Computed values

1. SrPdCuAl₅ (P4mm, no. 99): DFT-r2SCAN net spin moment 0.00 μ_B/atom
2. Sc₆Se₂S₃ (C2/m, no. 12): DFT-PBEsol net spin moment 0.00 μ_B/atom
3. TiV2O7 (Pa-3): r²SCAN+U net spin moment 0.00 μ_B/atom
4. lithium indium diphosphate (P2₁, no. 4): DFT-HSE06 net spin moment 0.00 μ_B/atom
5. HgCd₂Te₃ (Cmc2₁, no. 36): DFT-r2SCAN net spin moment 0.00 μ_B/atom
6. yttrium trifluoride (P-3c1, no. 165): r²SCAN0 net spin moment 0.00 μ_B/atom
7. Hf₃AlO (Cmcm, no. 63): DFT-PBEsol net spin moment 0.00 μ_B/atom
8. lutetium pyrosilicate (P4₃2₁2, no. 96): DFT-r2SCAN net spin moment 0.00 μ_B/atom